Calculated properties

[r2SCAN] monoclinic Fe₂Pd₈Pt (space group C2/m): density of states within about 0.4 eV of the Fermi energy = 0.762 states/eV per atom, degree of spin polarisation around EF = -37.48 %, largest on-site spin moment = 3.486 μB